Simulation summary

CsLiTeBr$_4$Cl$_2$ in #5 | r2SCAN meta-GGA (remark: doubtful) | hole conductivity effective mass (directional harmonic mean): 5.381 m_0
Li$_7$TaO$_6$ in #146 | DFT (PBEsol) | hole conductivity effective mass (directional harmonic mean): 1.168 m_0
Ba$_2$MgBi$_2$ in #36 | DFT (PBEsol) | hole conductivity effective mass (directional harmonic mean): 0.187 m_0
PbCdS$_2$ in #156, under 2 GPa pressure | DFT-LDA (remark: doubtful) | hole conductivity effective mass (directional harmonic mean): 0.733 m_0
BaSrZr$_2$O$_6$ in #44, uniaxial strain ε = +1% along [100] | AM05 (remark: doubtful) | hole conductivity effective mass (directional harmonic mean): 2.404 m_0
LiCdAlTe$_3$ in #8 | DFT (PBEsol) (remark: doubtful) | hole conductivity effective mass (directional harmonic mean): 0.380 m_0
C$_8$H$_6$N$_2$O$_2$Se$_4$ in #2, under biaxial strain of +0.8% in the (100) plane | DFT-LDA | hole conductivity effective mass (directional harmonic mean): 0.461 m_0
BaGa$_2$PbO$_6$ in #148 | DFT-LDA (remark: doubtful) | hole conductivity effective mass (directional harmonic mean): 2.074 m_0
NaAgI6 in P-1, +1.5% biaxial strain in the (001) plane, other dimensions held | GLLB-SC (remark: doubtful) | hole conductivity effective mass (directional harmonic mean): 1.014 m_0
SrAg2SnS3Se in P21 | r2SCAN meta-GGA | hole conductivity effective mass (directional harmonic mean): 0.417 m_0 | median energy of optical transitions: 5.294 eV | energy per atom referenced to the P1 atomic arrangement: -0.812 meV/atom
C$_{16}$H$_{16}$N$_2$S$_4$ in #2, under 2 GPa pressure | r2SCAN+D3(BJ) (remark: doubtful) | hole conductivity effective mass (directional harmonic mean): 3.611 m_0
YSc$_3$O$_6$ in #148 | vdW-DF (remark: doubtful) | hole conductivity effective mass (directional harmonic mean): 2.211 m_0
C$_{16}$H$_{11}$IO in #1 | rVV10 | hole conductivity effective mass (directional harmonic mean): 2.095 m_0 | G$_H$: 3.50 GPa | VRH Young's modulus: 9.60 GPa | ν (Hill average): 0.373
Ca$_2$CrO$_3$Cl in #129 | rVV10 | hole conductivity effective mass (directional harmonic mean): 2.652 m_0 | maximum local spin moment: 2.679 Bohr magnetons | magnetocrystalline anisotropy per atom (positive favours an easy axis over an easy plane): 0.002 meV/atom | E$_{MCA}$/V (easy axis positive): 0.023 MJ/m³ | local orbital moment on the most magnetic species: -0.029 Bohr magnetons | G$_H$: 49.84 GPa
Cu$_3$VO$_4$ (copper(I) orthovanadate) in #164, lattice fixed to that of Cu$_3$PO$_4$ | rev-vdW-DF2 (remark: doubtful) | hole conductivity effective mass (directional harmonic mean): 2.368 m_0
Rb$_2$NiBrCl$_2$I in #38, lattice fixed to that of Rb$_2$PdBrCl$_2$I | r2SCAN meta-GGA (remark: doubtful) | hole conductivity effective mass (directional harmonic mean): 7.569 m_0
C$_5$H$_6$N$_2$O$_5$ in #2, under biaxial strain of +2.4% in the (001) plane | rVV10 | hole conductivity effective mass (directional harmonic mean): 2.163 m_0 | strain-induced change in total energy: 0.942 meV/atom | mean biaxial stress (tension positive): 0.682 GPa
SiO$_2$ (silicon(IV) oxide) in #14 | r2SCAN meta-GGA | hole conductivity effective mass (directional harmonic mean): 3.303 m_0
C$_4$H$_5$BrN$_2$O in #2 | r2SCAN+D3(BJ) | hole conductivity effective mass (directional harmonic mean): 3.225 m_0
MoMnF$_5$ in #15 | vdW-DF-C09 | hole conductivity effective mass (directional harmonic mean): 3.534 m_0 | maximum local spin moment: 4.551 Bohr magnetons
Ac2SH4 in R-3m | mBJ | hole conductivity effective mass (directional harmonic mean): 0.621 m_0
Bi3O4Br in P4/mmm | DFT (PBEsol) (remark: doubtful) | hole conductivity effective mass (directional harmonic mean): 2.943 m_0
Sc$_4$In$_3$N$_7$ in #139, (001) biaxial strain, ε$_∥$ = +1%, ε$_⊥$ = 0 | DFT (PBEsol) | hole conductivity effective mass (directional harmonic mean): 0.498 m_0 | strain-induced change in total energy: 3.078 meV/atom | mean biaxial stress (tension positive): 4.365 GPa
Cd$_4$Zn$_4$Se$_7$Te in #25, strained +1.5% in shear between [001] and [100] | DFT (PBEsol) | hole conductivity effective mass (directional harmonic mean): 0.176 m_0 | strain-induced change in total energy: 0.494 meV/atom | τ$_{shear}$: 0.416 GPa